DFT results

1. cubic Ti4CN3 (Pm-3m, No. 221): DFT (PBEsol) lattice constant a 4.226 Å
2. rhombohedral indium gallium selenide (InGaSe2) (R3m, No. 160): PBE+D3(BJ) lattice constant a 3.901 Å, lattice constant c 24.35 Å, density 5.316 g/cm³, mean distance to the nearest neighbour 2.573 Å, mean spacing of the layers 8.116 Å